{"compound": "Ti (11-20)/monolayer GeS junction", "method": "r²SCAN+rVV10 with HSE06 band edges", "remark": "the sheet didn't stay whole; this method failed a lab check: a barrier's change between two contacts, against spectra", "n-type SBH [eV]": 1.554, "p-type SBH [eV]": 0.846}
{"compound": "Ta (110)/Ta2O5 (111) interface", "method": "r²SCAN+rVV10 with HSE06 band edges", "n-type SBH [eV]": 0.48, "expt.": "Ta on Ta2O5: Schottky barrier for electrons 1.5 eV (passive film grown on the metal, in electrolyte, internal photoemission)"}
{"compound": "Ta2AlC on a Ge (110) substrate", "method": "r²SCAN with HSE06 band edges", "remark": "this method failed its lab check", "n-type SBH [eV]": 0.29, "p-type SBH [eV]": 0.36}
{"compound": "Ni2Ge on a Ga2AsSb (001) substrate", "method": "r²SCAN with HSE06 band edges", "remark": "this method failed a lab check: a barrier's change between two contacts on one III–V crystal; this method failed a lab check: a barrier's change between two nitrides or other such compounds on Si or Ge", "n-type SBH [eV]": 0.22, "p-type SBH [eV]": 0.19}
{"compound": "Nb_Ti substitutional defect at the Si0.5Ge0.5(001)/C49-TiSi2(010) interface", "system": "1.62×10¹⁴ per cm²", "method": "r2SCAN", "remark": "an idealized interface; this method failed its lab check", "electron Schottky barrier height [eV]": 0.40, "valence-band Schottky barrier [eV]": 0.19}
{"compound": "Ru2B3 on an AlAs (110) substrate", "method": "r²SCAN with HSE06 band edges", "remark": "this method failed its lab check", "n-type SBH [eV]": 0.66, "p-type SBH [eV]": 1.33}
{"compound": "Ta2C (01-11)/MnO2 (100)", "method": "r²SCAN+rVV10 with HSE06 band edges", "remark": "this method failed a lab check: a barrier's change between two metals on one substrate", "n-type SBH [eV]": 0.12, "p-type SBH [eV]": 1.66}
{"compound": "MnIr (101)/NbBO4 (110)", "method": "r²SCAN+rVV10 with HSE06 band edges", "remark": "this method failed a lab check: a barrier's change between two metals on one substrate", "n-type SBH [eV]": 0.63, "p-type SBH [eV]": 3.68}
{"compound": "TiAl3 on 4H-SiC(000-1)", "method": "r²SCAN with HSE06 band edges", "remark": "this method failed its lab check", "n-type SBH [eV]": 2.32, "p-type SBH [eV]": 0.82}
{"compound": "NiSi (001)/Zr3GeO8 (001)", "method": "r²SCAN+rVV10 with HSE06 band edges", "remark": "this method failed a lab check: a barrier's change between two metals on one substrate", "n-type SBH [eV]": 0.85, "p-type SBH [eV]": 4.87}
{"compound": "B0.9Zn0.1O1.45/Si", "method": "r²SCAN with hybrid band edges", "remark": "a learned potential made the glass; this method failed its lab check", "Ec(B0.9Zn0.1O1.45) - Ec(Si) [eV]": 3.129, "Ev(Si) - Ev(B0.9Zn0.1O1.45) [eV]": 5.066}
{"compound": "Zr on an In2AsP (110) substrate", "method": "r²SCAN with HSE06 band edges", "remark": "this method failed a lab check: a barrier's change between two contacts on one III–V crystal; this method failed a lab check: a barrier's change between two nitrides or other such compounds on Si or Ge", "n-type SBH [eV]": -0.01, "p-type SBH [eV]": 0.76}
{"compound": "δ-NbN (100)/BaSrTi2O6 (100) [perovskite (110)]", "method": "r²SCAN+rVV10 with HSE06 band edges", "remark": "this method failed a lab check: a barrier's change between two metals on one substrate", "n-type SBH [eV]": 0.03, "p-type SBH [eV]": 3.28}
{"compound": "TiAl (110)/AlP (110)", "method": "r²SCAN+rVV10 with HSE06 band edges", "remark": "this method failed a lab check: a barrier's change between two metals on one substrate", "n-type SBH [eV]": 0.57, "p-type SBH [eV]": 1.69}
{"compound": "P-3m1 HfTe2(0001) on P4/ncc Sr3SiO5(100)", "method": "r²SCAN+rVV10 with HSE06 band edges", "remark": "this method failed a lab check: a barrier's change between two metals on one substrate", "n-type SBH [eV]": 4.74, "p-type SBH [eV]": 0.87}
{"compound": "Fm-3m LaS(100) on P41212 TeO2(101)", "method": "r²SCAN+rVV10 with HSE06 band edges", "remark": "this method failed a lab check: a barrier's change between two metals on one substrate", "n-type SBH [eV]": 1.18, "p-type SBH [eV]": 2.94}